First-principles data

* tetragonal V3CrMoAl in #139: DFT (LDA) (remark: doubtful: it includes the strain energy of another functional's geometry) formation energy -0.10 eV per atom
* orthorhombic Ti3Pt2PdZn2Al in #38: DFT (LDA) (remark: doubtful: it includes the strain energy of another functional's geometry) formation energy -0.75 eV per atom
* hexagonal Sc3FeIn3Ge2 in #189: DFT-HSE06 (remark: doubtful: it includes the strain energy of another functional's geometry) formation energy -0.35 eV per atom
* trigonal Ti3SiO8 in #156: BEEF-vdW (remark: doubtful: it includes the strain energy of another functional's geometry) formation energy -2.98 eV per atom
* tetragonal CdHgZn2Te4 in #82: SCAN+rVV10 formation energy -0.37 eV per atom
* hexagonal CaLa2Ag6 in #191: DFT-PBEsol formation energy -0.25 eV per atom
* PtPdNi2 in R-3m: DFT-HSE06 (remark: doubtful: it includes the strain energy of another functional's geometry) formation energy -0.30 eV per atom
* monoclinic Cu3InP2O8 in #12: DFT-PBEsol formation energy -1.50 eV per atom
* monoclinic Pb3S2Se in #11: MACE-MPA-0 (machine-learned potential) formation energy -0.55 eV per atom
* rhombohedral BaFe2P2O8 in #148: DFT-PBEsol formation energy -2.17 eV per atom
* tetragonal barium indate (Ba2In2O5) in #123: BLYP (remark: doubtful: it includes the strain energy of another functional's geometry) formation energy -2.07 eV per atom
* monoclinic Sb6S4Se2Te3 in #8: HSE06+D3(BJ) (remark: doubtful: it includes the strain energy of another functional's geometry) formation energy -0.23 eV per atom
* SrCaO2 in I41/amd: DFT-r2SCAN formation energy -3.10 eV per atom
* CsCl-type LuCd: rMS-RPBEl (remark: doubtful: it includes the strain energy of another functional's geometry) formation energy -0.33 eV per atom
* Ga2AsSb in P21: DFT-PBEsol formation energy -0.01 eV per atom
* hexagonal Fe3Sn in #194: DFT-PBEsol formation energy 0.01 eV per atom
* monoclinic Ga6Te5Se in #8, two-dimensional crystal, 1L: r2SCAN+D4 formation energy -0.40 eV per atom
* Nb3VB4 in Cm: PET-MAD-S 1.6 (machine-learned potential) formation energy -0.83 eV per atom
* rhombohedral BaSrCuGe in #160: DFT (LDA) (remark: doubtful: it includes the strain energy of another functional's geometry) formation energy -0.35 eV per atom
* orthorhombic Ti4TaNbP2 in #38: r2SCAN+D3(BJ) formation energy -0.92 eV per atom
* trigonal Mg2PbF6 in #162: DFT (LDA) (remark: doubtful: it includes the strain energy of another functional's geometry) formation energy -3.38 eV per atom
* orthorhombic Ti2Ni3 in #63: OFR2 (remark: doubtful: it includes the strain energy of another functional's geometry) formation energy -0.44 eV per atom
* orthorhombic WMo2Ge6 in #71: DFT-HSE06 (remark: doubtful: it includes the strain energy of another functional's geometry) formation energy -0.10 eV per atom
* tetragonal MoCuAl4 in #123: PET-OMAD-S (machine-learned potential) formation energy 0.10 eV per atom